compound  space group  method  remark  formation energy [eV per atom]
Sn3C  Imm2, No. 44  r²SCAN+SOC  -  0.56
Ti4Zn  I4/mmm, No. 139  optB86b-vdW  doubtful: it includes the strain energy of another functional's geometry  -0.07
LiCuS  P-6m2, No. 187  PET-OMat-S (machine-learned potential)  -  -0.67
V2Ru3  I4/mmm, No. 139  r²SCAN  -  -0.24
SbAl3P4  P3m1  PET-OMat-S (machine-learned potential)  -  -0.32
Rb3InP2  Ibam  r²SCAN  -  -0.50
Cu2HgGeSe2Te2  Fmm2  r²SCAN+SOC  doubtful: it includes the strain energy of another functional's geometry  -0.21
Mg4SnS4Te  R3m, No. 160  PET-OMat-S (machine-learned potential)  -  -1.08